1. slab model of the monoclinic Hf0.5Zr0.5O2 (011) surface (P21/c, free-standing, 8 cation layers), Hf and Zr in alternate planes, with 3 × (O replaced by NH) on each face per 38 Å² cell: r²SCAN+rVV10 (remark: not checked against measurements; sensitive to the arrangement of H) mean bond distance of NH bridging 3 cations on the side with the higher vacuum level 2.29 Å, atoms-in-molecules (AIM) charge averaged over NH species bonded to 3 cations on the face with the higher-lying vacuum level -1.25 e, mean bond distance of NH2 bridging 2 cations on the side with the higher vacuum level 2.32 Å, atoms-in-molecules (AIM) charge averaged over NH2 species bonded to 2 cations on the face with the higher-lying vacuum level -0.62 e, mean bond length of oxygen with 3 cation neighbours on the face of higher vacuum level E_vac 2.12 Å, average net Bader charge of O with 3 cation neighbors at the face with the higher E_vac -1.33 e
2. clean ruthenium (0001) surface, reaction Ru(dmbd)(CO)3 → C9H9O3Ru* + H* (by C-H scission; Ru(dmbd)(CO)3 = tricarbonyl(2,3-dimethylbutadiene)ruthenium) at a full inhibitor layer of ethanol (bound by EtOH → C2H5O* + ½ H2; 5.7 per nm²), 1.57 nm² cell, gas at 10 Pa: transition-state theory on r²SCAN+rVV10 (remark: not checked against measurements; an unconfirmed saddle; the inhibitors move aside, over an unknown barrier; with estimated vibrations) log10 of the prefactor of the reaction from the adsorbed state in s⁻¹ at 250 °C 11.7, log10 of the forward rate constant from the adsorbed state (s⁻¹) at 250 °C -5.8
3. H-saturated 4H-SiC(0001), reaction CH4(g) + H* → CH3* + H2(g) (exchange with a surface group; the two bonds swap partners) at a surface Si atom, 0.98 nm² cell: HSE06-D3(BJ)//r²SCAN+rVV10 (remark: not checked against measurements) E_a (relative to the adsorbed state) 3.28 eV, E_TS relative to separated reactants 3.16 eV, reverse barrier height with respect to the products in their adsorbed state 3.05 eV, effective energy barrier including the desorption step (largest climb from any state to any later state) 3.28 eV
4. amorphous indium gallium zinc oxide with an atomic ratio of In:Ga:Zn = 2:1:2, Zn atom (neighbours O at 1.97, 2.00, 2.06 and 2.16 Å; H at 1.66 Å; nearest metal Zn at 2.63 Å; 1.66 Å from the defect) at interstitial H (charge 0; as H on metal; nearest metals Zn at 1.7 Å, Ga at 3.0 Å, Zn at 3.4 Å, In at 3.4 Å and In at 3.5 Å): DFT (r2SCAN) (remark: a learned potential made the glass; the structure isn't a minimum in HSE06; this form is never the stable one in HSE06) s contribution to the local spin moment in the PAW sphere -0.001 electrons, p-projected spin density integrated over the atomic PAW sphere 0.021 electrons, atomic d spin population ρ_d within the PAW radius 0.088 electrons
5. bare amorphous Al2O3, surface Al atom (bonded to 4 O; 2.4 Å below the adsorbate-free surface's top heavy atom) beside reacted TiCl4 (split into Cl3Ti (on Al and O) and Cl (on Al)), coverage 0.90 per nm²: PBEsol ΔSCF on r²SCAN+rVV10 geometries (remark: its lab check passed, but had no case like this; one small patch, and a learned potential made the glass; its calibration, in a metal, may not carry over; other products may be lower) Al 2p3/2 core-level binding energy (CLBE, from the surface's pre-adsorption vacuum level, aligned to one measured peak) 80.16 eV
6. W_6 on clean GaN(10-10), unreacted with the surface: HSE06+D3(BJ)//r²SCAN+rVV10 (remark: the same calculation in r2SCAN+rVV10 missed its lab check; a larger cell may hold a lower, longer shape; the program warned about an electronic state; the flat form isn't level) energy of the heaped or upright form less the flat-lying form 0.55 eV
7. monoclinic ZrO2 (space group P21/c), Li on Zr's site, charge -3, atom: Zr with 7 O at 1.95 to 2.34 Å, 3.7 Å from the defect: r²SCAN ΔSCF (remark: such values missed their lab check, which had only other elements) binding-energy shift of the Zr 3d photoemission peak from its position in the defect-free material -0.74 eV, initial-state Zr 3d binding-energy shift with respect to the pristine crystal -0.76 eV, core-hole screening component of the zirconium 3d XPS chemical shift vs. the defect-free crystal 0.02 eV
8. single In atom on freestanding 1T-PtS2 monolayer with one S vacancy in the top S layer, where it lands from above, in a periodic sheet of 47 atoms: HSE06+rVV10 on r²SCAN+rVV10 geometries HOMO energy relative to the vacuum level on the atom's side -5.86 eV, E_LUMO vs. vacuum level on the side with the atom -4.77 eV
9. P21/c Hf0.5Zr0.5O2 with 3.12% of the cations replaced by Sr, charge-balanced by O vacancies at 1.56% site concentration, clamped to the polar phase's (001) plane at 0% biaxial strain, in its own lowest orientation, one quasi-random Zr16Hf15SrO63 cell: r²SCAN+rVV10 lattice angle β 98.5 degrees, cell volume normalized per cation site 34.64 Å^3, mean of the two in-plane normal stresses (positive in tension) -0.9 GPa
10. amorphous indium gallium zinc oxide with an atomic ratio of In:Ga:Zn = 1:1:4, Zn atom (bonded to 3 O and 1 H; to 4 O without the defect; 1.77 Å from the defect) at an O vacancy holding one H (charge +1; as H on metal; the missing O was bonded to 4 Zn; nearest metals Zn at 2.0 Å, Zn at 2.0 Å, Zn at 2.0 Å, Zn at 3.0 Å and Zn at 3.4 Å): DFT (r2SCAN) (remark: not checked against measurements; a learned potential made the glass; without the cell's charged background, about 0.2 eV higher per unit of positive charge; with the core hole its sign may differ) Zn 1s XPS binding energy shift (initial-state approximation) referenced to the mean of all Zn sites in the defect-free film 0.73 eV, initial-state Zn 1s core-level binding energy shift relative to the same atom in the defect-free structure 0.88 eV
11. amorphous indium gallium zinc oxide with an atomic ratio of In:Ga:Zn = 3:1:1, In atom (bonded to 5 O at 2.09 to 2.21 Å), defect-free, quenched sample 1: r²SCAN with semicore states (remark: such values missed their lab check, which had only other elements; a learned potential made the glass) ¹¹⁵In nuclear quadrupole coupling constant (C_Q) -99 MHz
12. substitutional F at the Co site 0.1 Å below the Co/Si-terminated CoSi(100) surface, F relaxes off the site: RPBE on rescaled rev-vdW-DF2 geometries (remark: the same calculation in rev-vdW-DF2 missed its lab check on pure metals; metastable, as the impurity lies lower away from the site) segregation energy relative to the equivalent site 4.3 Å below the surface (negative if this site is favored) -3.93 eV
13. amorphous gallium zinc oxide with an atomic Ga:Zn ratio of 1:2, Ga atom (bonded to 4 O; 3.80 Å from the defect) at interstitial H (charge -1; as a hydroxyl; nearest metals Ga at 2.3 Å, Zn at 2.3 Å, Zn at 2.4 Å, Zn at 2.6 Å and Zn at 2.7 Å): LAK on r²SCAN geometries (remark: such values missed their lab check; a learned potential made the glass; metals trap two of the electrons, and in HSE06 such forms are almost never as stable as charge +1; includes a lasting rearrangement of the glass) ⁷¹Ga QCC (C_Q) 26.3 MHz
14. AlH2I on Mo(110): detailed balance with unit sticking on r²SCAN+rVV10//rev-vdW-DF2 (remark: the same calculation in rev-vdW-DF2 missed its lab check on binding energies; a bond is so stretched that an adsorbate may be little more than its pieces) log10 of the rate constant for desorption in s⁻¹ at 200 °C -26.4, log10 of the rate constant for desorption in s⁻¹ at 300 °C -18.9, log10 of the rate constant for desorption in s⁻¹ at 400 °C -13.7
15. amorphous indium zinc oxide with an atomic In:Zn ratio of 1:2, Zn atom (neighbours O at 1.92, 1.96, 1.96 and 2.07 Å; H at 1.79 Å; nearest metal Zn at 2.93 Å; 1.79 Å from the defect) at interstitial H (charge 0; as H on metal; nearest metals Zn at 1.7 Å, Zn at 1.8 Å, In at 2.3 Å, In at 2.7 Å and Zn at 3.5 Å): LAK on r²SCAN geometries (remark: a learned potential made the glass; this form is never the stable one in HSE06) s contribution to the local spin moment in the PAW sphere -0.010 electrons, p-projected spin density integrated over the atomic PAW sphere -0.009 electrons, atomic d spin population ρ_d within the PAW radius 0.069 electrons
16. Al–CH3CH(CH2)CH3 bond scission in Al(CH3CH(CH2)CH3)2Cl* yielding Al(CH3CH(CH2)CH3)Cl* and CH3CH(CH2)CH3* on the Al/Ni-terminated NiAl(110) slab: optB88-vdW//rev-vdW-DF2 (remark: the same calculation in rev-vdW-DF2 missed its lab check) activation energy (E_a) relative to the adsorbed reactant state 0.30 eV, transition-state energy referenced to the vapour-phase reactant -1.36 eV
17. amorphous Sc2O3, reaction Sc-O + H2O → Sc-OH + H-O of one molecule with one Sc-O bond, at one 2.31 Å bond picked as typical, with the attacked Sc bonded to 7 O, and the leaving O to 4 Sc at angles of 90°, 100° and 132° to the bond, before the molecule comes: r²SCAN+rVV10 (remark: a learned potential made the glass) Bader charge on the attacked Sc atom 2.07 e, Bader effective charge of the departing O atom -1.41 e
18. gas-phase abstraction pathway from RhF6 + H to RhF5 + HF: PBE0-D3(BJ)//ωB97X-D3(BJ) (remark: the same calculation in ωB97M-V missed its lab check on transition metals' reaction enthalpies) H(products) − H(reactants) at 298 K -367.1 kJ/mol
19. SiH2Cl(a) → SiH2(a) + Cl(a) on NiSi(111)-Ni/Si: RPBE//rev-vdW-DF2 (remark: not checked against measurements) energy of reaction with all species adsorbed separately -0.47 eV
20. one excess H2O in molecular or dissociated (2 OH) form in a-InGaZnO4 generated by melt quenching at 270 K/ps, at a site beside a void where it rests at charge 0 as two hydroxyls, with O bonded to Ga at 1.99 Å, Zn at 2.02 Å, Zn at 2.03 Å, and O bonded to Ga at 2.03 Å, In at 2.26 Å, In at 2.46 Å: HISS (remark: a learned potential made the glass; not checked against measurements, and a related check on crystals missed; one site in one model) energy of the hydroxyl pair with respect to the undissociated molecule -0.80 eV
21. HfO2 (space group Pca21), Al on Hf's site, charge +1, spin 1, about C1 symmetry, nucleus: O with 1 Al at 1.94 Å and 3 Hf at 2.14 to 2.39 Å, 2.68 Å from the atom with the most spin: DD-PBE0 on HSE06 geometries (remark: a lower, rearranged state exists; the electron may be partly the host's own; the sign means little, as η is near 1) quadrupolar coupling constant χ of oxygen-17 -1.22 MHz
22. O vacancy holding two H in amorphous Ga-Zn oxide (Ga:Zn = 2:1), mean over sites: DFT (r2SCAN) (remark: a learned potential made the glass; not checked against measurements) reaction energy per H for filling the vacancy from H2 gas (negative = favorable), charge state 0 when empty and 0 when filled, Fermi level at the CBM 0.04 eV, reaction energy per H for filling the vacancy from H2 gas (negative = favorable), charge state +2 when empty and 0 when filled, Fermi level at the CBM -0.19 eV
23. tetragonal (P42/nmc) Hf0.5Zr0.5O2 with uncompensated vacancies on 1.56% of the O sites, stress-free, one quasi-random Hf16Zr16O63 cell: DFT (LDA) (remark: the same calculation in r2SCAN+rVV10 missed its lab check; functionals disagree widely) direction-averaged clamped-strain static permittivity 47.8, lowest eigenvalue of the clamped static dielectric tensor 19.3, intermediate principal value of the clamped static dielectric tensor 61.0, highest principal static k value at fixed strain 63.1
24. TiN (space group Fm-3m), dissolved Ni, rich limits set by the pure elements or spontaneous vacancies, ignoring other compounds: RPBE on r²SCAN geometries (remark: the same calculation in r2SCAN missed its lab check; may not be converged with the cell's size; this route is in doubt) equilibrium E_a for Ti-vacancy-assisted diffusion from the ground-state site, Ti-rich 4.70 eV, activation energy for Ti-vacancy-mediated diffusion at equilibrium under N-rich conditions, referenced to the most stable site 2.11 eV
25. [Si(C2H4NO2)2(OH)4]²⁻ dissolved in water, octahedral, singlet, ligand bound by 2 amine N; ligand, in any protonation state: glycinate: ωB97M-V/SMD//B3LYP-D4 with 12 explicit outer waters total intrinsic atomic orbital (IAO) charge on the outer waters -0.72 e
26. zinc-blende Si0.5Ge0.5, O_{i}–H_{i} center, an ordered alloy, charge +1, C1 symmetry: DFT (r2SCAN) (remark: further local modes may be missing) O-H bond distance at the defect in the 64-site cell with one k-point 0.980 Å, total magnetic moment (spin contribution) 0 Bohr magnetons
27. amorphous indium gallium zinc oxide with an atomic ratio of In:Ga:Zn = 1:1:2, Ga atom (bonded to 4 O; 3.69 Å from the defect) at an O vacancy (charge +2; the missing O was bonded to 1 In, 1 Ga and 2 Zn; nearest metals Zn at 2.4 Å, In at 2.4 Å, Zn at 2.6 Å, Ga at 2.8 Å and Ga at 3.6 Å): HSE06 on r²SCAN geometries (remark: such values missed their lab check; a learned potential made the glass; includes a lasting rearrangement of the glass) ⁷¹Ga QCC (C_Q) -22.4 MHz
28. Ta(110) bearing 3.3 terrace Br per nm², etch step *TaBr3 + *Br → TaBr4(g) (the Ta is an adatom, and takes Br from the terrace), 1.23 nm² cell: RPBE//r²SCAN+rVV10 (remark: not checked against measurements; a lower path may exist; the open-shell product is less sure; the saddle may be that of another motion) overall activation barrier including product desorption (maximum energy increase from any state to a subsequent one) 2.86 eV
29. sinoite (Si2ON2), K_{i}: DD-RSH-CAM (remark: a lower state may be missing; the carriers may be the host's own; a further charge may be stable; this method missed its lab check) sole stable charge state 1 e
30. zinc-blende GaP (space group F-43m), interstitial Ga, in its lowest form at each charge: DD-r²SCAN (remark: not checked against measurements) charge-state transition level (3+/2+) referenced to the VBM 0.24 eV, dε(+3/+2)/dP, referenced to the VBM -13 meV/GPa, pressure coefficient of the energy separation from the (+3/+2) level up to the CBM -5 meV/GPa
31. NO_ads → N_ads + O_ads on NiSi2(111), Si-terminated: r²SCAN+rVV10//rev-vdW-DF2 (remark: not checked against measurements; the surface itself rearranges) energy of reaction with all species adsorbed separately -1.30 eV
32. W single atom on a free-standing 1H-WS2 monolayer with a single O-for-S substitution in the top S layer, where it lands from above: r²SCAN+rVV10 Bader effective charge of W, positive for electron loss 1.05 e, Hirshfeld magnetic moment of W 2.31 Bohr magnetons, total spin moment M_tot 4 Bohr magnetons, minimum W–O separation 1.87 Å, minimum W–S separation 2.43 Å, minimum W-W interatomic separation 2.51 Å